Calculated properties

crystal, space group, case, theory, result
YTiPt6, P4/mmm, -, HSE06, bulk modulus 218 GPa
FeCo3Ni4, Immm, -, vdW-DF2, theoretical band gap 0.00 eV
W2Ta2C3, C2/m, -, HSE06, theoretical band gap 0.00 eV
GaBiS4, Cmmm, -, HSE06, density of states within about 0.2 eV of the Fermi level 0.271 states/eV per atom
Mn2PtPdNi2, P4/mmm, at 2 GPa, vdW-DF-cx, net magnetic moment 1.48 μB per atom
GaSbO4, P1, -, PBEsol, mean electron effective mass 0.22 electron masses
LuPtC2, P4/nmm, at the lattice parameters of LuNiC2, PBEsol, density of states within about 0.2 eV of the Fermi level 0.198 states/eV per atom
MgNi6Ga, P4/mmm, -, TASK, theoretical band gap 0.00 eV